Calculated properties

Compound	Space group	Theory	Magnetization M [Bohr magnetons per atom]
orthorhombic WCr2AlO8	Imm2	PBE+U	0.4
tetragonal Os2Ru2CaB4	P-4	DFT (PBE)	0.0
Mg4ZnSe5	I-4	r2SCANh	0.0
(As4S4)2(SBr2)	P1	r2SCAN+D4	0.0